Simulation summary

We ran PBEsol on F at the Σ3 (112)[1-10] symmetric tilt grain boundary in fcc Al (1.28 solute atoms per nm²) (remark: the same calculation in r2SCAN missed its lab check) and found that its strongest-binding-site segregation energy, relative to the most stable site in bulk Al (negative if bound) is -0.45 eV.